With r2SCAN ΔSCF on HSE06 geometries, we obtain for a Hf atom (bonded to 1 H at 2.06 Å and 7 O at 2.08 to 2.48 Å; bonded to the added H; 4.0 Å into the monoclinic HfO2 from the interface) at interstitial H (charge -1; 4.2 Å into the monoclinic HfO2 from the interface) in a stack of interface model of monoclinic HfO$_2$(001) on a-SiO$_2$ (remark: atoms' shifts narrowly missed their lab check; one small model of the interface; the frozen core made Hf's shifts 21% too large in test molecules) an E$_B$(Hf 4f, with defect) − E$_B$(Hf 4f, same atom without defect) of -0.15 eV.